[r²SCAN+D3(BJ)+SOC] TiSiTa2C4 (P2/m, no. 10): formation energy from the elements = -0.39 eV atom⁻¹
[PET-OMAD-S (machine-learned potential)] WRh2Al (P4/mmm, no. 123): formation energy from the elements = -0.60 eV atom⁻¹
[r²SCAN+SOC] ScHf3Zr2 (P-62m, no. 189): formation energy from the elements = -0.02 eV atom⁻¹
[r²SCAN] TiGe3C4 (P3m1, no. 156): formation energy from the elements = 0.20 eV atom⁻¹
[PET-OMAD-S (machine-learned potential)] Rb2HfClBr5 (I4mm, no. 107): formation energy from the elements = -1.81 eV atom⁻¹
[HSE] CuNbO3 (R-3, no. 148) (remark: doubtful: two programs disagree under PBEsol): formation energy from the elements = -2.03 eV atom⁻¹
[r²SCAN] TiV2MoO6 (R3, no. 146) (remark: doubtful): formation energy from the elements = -2.60 eV atom⁻¹
[HSE] BeHg3Se2Te2 (Cmm2, no. 35) (remark: doubtful: it includes the strain energy of another functional's geometry): formation energy from the elements = -0.35 eV atom⁻¹
[GGA-PBEsol] WRu2Co (P4/mmm, no. 123): formation energy from the elements = -0.04 eV atom⁻¹
[r²SCAN] Na4H3F (I4/mmm, no. 139): formation energy from the elements = -0.95 eV atom⁻¹
[HSE] Ag2CdSiO4 (I-42m, no. 121): formation energy from the elements = -1.37 eV atom⁻¹
[r²SCAN+rVV10] Ir2PdSi2 (P4/mbm): formation energy from the elements = -0.57 eV atom⁻¹
[r²SCAN+SOC] TiRhAg (C2/c, no. 15): formation energy from the elements = -0.36 eV atom⁻¹
[optB86b-vdW] HgZn3S2Te2 (R3m, no. 160) (remark: doubtful: it includes the strain energy of another functional's geometry): formation energy from the elements = -0.46 eV atom⁻¹
[PET-OMAD-S (machine-learned potential)] Na3VS2Se2 (Fmm2, no. 42): formation energy from the elements = -0.95 eV atom⁻¹
[optB86b-vdW] PtPd6Cu (Fm-3m, no. 225): formation energy from the elements = -0.05 eV atom⁻¹
[GGA-PBEsol] Mg5Ni (P4/mmm, no. 123): formation energy from the elements = -0.03 eV atom⁻¹
[GGA-PBEsol] Cu5Sn (F-43m, no. 216): formation energy from the elements = 0.05 eV atom⁻¹
[r²SCAN+rVV10] Ba4AsBiO (I4mm, no. 107): formation energy from the elements = -1.77 eV atom⁻¹
[HSE] Sn5GeSi2C2 (Cm): formation energy from the elements = 0.54 eV atom⁻¹
[N12] Ag2ZnZrTe4 (I-4, no. 82): formation energy from the elements = -0.28 eV atom⁻¹
[optB88-vdW] ordered Ba0.5Ca0.5As (P-6m2, no. 187): formation energy from the elements = -1.15 eV atom⁻¹
[SevenNet-0 (machine-learned potential)] ZrHf2NbN4 (P4/mmm, no. 123): formation energy from the elements = -1.57 eV atom⁻¹
[r²SCAN+rVV10] CrCo5 (P4/mmm, no. 123) (remark: doubtful: it includes the strain energy of another functional's geometry): formation energy from the elements = 0.10 eV atom⁻¹